First-principles data

[r2SCAN+rVV10] a free-standing (101) film of 5 cation layers cut from monoclinic (P21/c) ZrO2, bare (remark: not checked against measurements): avg. bond length (cation layer no. 1 from the surface, top/bottom avg.) = 2.038 Å, avg. bond length (cation layer no. 2 from the surface, top/bottom avg.) = 2.117 Å, avg. bond length (cation layer no. 3 from the surface, top/bottom avg.) = 2.147 Å